First-principles data

When the reaction Mo(CH2CHCH2)Cp(CO)2* + O* → Mo(CH2CHCH)Cp(CO)2* + OH* on Mo(110) is calculated with optB88-vdW//rev-vdW-DF2 (remark: the same calculation in rev-vdW-DF2 missed its lab check), the activation barrier from the separately adsorbed reactants is 1.69 eV.
We ran RPBE//rev-vdW-DF2 on the reaction CHCHCHCHC* + O* → CHCCHCHC* + OH* on Ru(10-11) and found that its activation barrier from the separately adsorbed reactants is 1.74 eV.